pair of bare Pt(111) and, as its reference, amorphous SiO2 with 4.1 OH/nm², initial uptake of tricarbonyl(trimethylenemethane)ruthenium after the inhibitor acetylacetone (enol) (100 Pa; a layer with a one-molecule gap in each cell wherever it stays), precursor at 10 Pa by transition-state theory on rev-vdW-DF2//r²SCAN+rVV10 (no better than guessing on published processes) (remark: this method missed its lab check on sticking probabilities; first steps on ideal surfaces, not a film's selectivity; one patch of a glass that a learned potential made; the reference surface relaxed to a lower form; the slab has a lower form; this approach missed its lab check on selectivity; uptake on Pt(111) may be too high) → base-10 logarithm of the uptake rate on Pt(111) relative to SiO2 at 150 °C 8.7